DFT results

Calculations on TiAuSn [P63mc, No. 186] with DFT (r2SCAN) yield a mean Bader basin volume (Ti) of 12.9 Å³, a mean Bader basin volume (Au) of 24.8 Å³ and a mean Bader basin volume (Sn) of 21.3 Å³.
With DFT (r2SCAN), we obtain for NbPdAs2 [Pnma, No. 62] a mean Bader basin volume (Nb) of 13.7 Å³, a mean Bader basin volume (Pd) of 16.6 Å³ and a mean Bader basin volume (As) of 18.4 Å³.
With DFT (r2SCAN), we obtain for PrVO4 [P21/c] a mean Bader basin volume (Pr) of 16.7 Å³, a mean Bader basin volume (V) of 7.3 Å³ and a mean Bader basin volume (O) of 14.4 Å³.
With r2SCAN+rVV10, we obtain for Ag3OsI2Br6 [C2/m, No. 12] a mean Bader basin volume (Ag) of 20.3 Å³, a mean Bader basin volume (Os) of 15.3 Å³, a mean Bader basin volume (I) of 40.4 Å³ and a mean Bader basin volume (Br) of 30.2 Å³.
Calculations on La2Ag2Sn [P4/mbm] with DFT (r2SCAN) yield a mean Bader basin volume (La) of 24.6 Å³, a mean Bader basin volume (Ag) of 25.5 Å³ and a mean Bader basin volume (Sn) of 34.5 Å³.
With DFT (r2SCAN), we obtain for MoNiB [P21/m, No. 11] a mean Bader basin volume (Mo) of 12.3 Å³, a mean Bader basin volume (Ni) of 9.8 Å³ and a mean Bader basin volume (B) of 8.6 Å³.
With r2SCAN+rVV10, we obtain for FrSnP [P63mc] a mean Bader basin volume (Fr) of 39.8 Å³, a mean Bader basin volume (Sn) of 32.4 Å³ and a mean Bader basin volume (P) of 30.1 Å³.
With DFT (r2SCAN), we obtain for PdPt5 [P4/mmm, No. 123] a mean Bader basin volume (Pd) of 13.9 Å³ and a mean Bader basin volume (Pt) of 15.5 Å³.
Calculations on SrSiH6 [R-3m, No. 166] with DFT (r2SCAN) yield a mean Bader basin volume (Sr) of 17.8 Å³, a mean Bader basin volume (Si) of 4.5 Å³ and a mean Bader basin volume (H) of 9.3 Å³.
Calculations on Y2Pd [Pnma, No. 62] with DFT (r2SCAN) yield a mean Bader basin volume (Y) of 18.9 Å³ and a mean Bader basin volume (Pd) of 38.7 Å³.
With DFT (r2SCAN), we obtain for Sm2Fe12P7 [P-6, No. 174] a mean Bader basin volume (Sm) of 16.0 Å³, a mean Bader basin volume (Fe) of 10.8 Å³ and a mean Bader basin volume (P) of 15.8 Å³.
With DFT (r2SCAN), we obtain for RbBC4N4 [I41/a, No. 88] a mean Bader basin volume (Rb) of 27.9 Å³, a mean Bader basin volume (B) of 1.9 Å³, a mean Bader basin volume (C) of 11.7 Å³ and a mean Bader basin volume (N) of 23.0 Å³.
Calculations on K3Ce2PaSe6 [C2/m] with r2SCAN+rVV10 yield a mean Bader basin volume (K) of 21.5 Å³, a mean Bader basin volume (Ce) of 22.0 Å³, a mean Bader basin volume (Pa) of 22.6 Å³ and a mean Bader basin volume (Se) of 39.5 Å³.
With DFT (r2SCAN), we obtain for FrRb2HgF6 [P21/c, No. 14] a mean Bader basin volume (Fr) of 40.7 Å³, a mean Bader basin volume (Rb) of 27.0 Å³, a mean Bader basin volume (Hg) of 16.3 Å³ and a mean Bader basin volume (F) of 17.8 Å³.
Calculations on Ti4MoC4 [I4/m, No. 87] with DFT (r2SCAN) yield a mean Bader basin volume (Ti) of 8.7 Å³, a mean Bader basin volume (Mo) of 16.9 Å³ and a mean Bader basin volume (C) of 12.2 Å³.
Calculations on La3PdPt3 [Imm2, No. 44] with DFT (r2SCAN) yield a mean Bader basin volume (La) of 21.6 Å³, a mean Bader basin volume (Pd) of 23.2 Å³ and a mean Bader basin volume (Pt) of 27.5 Å³.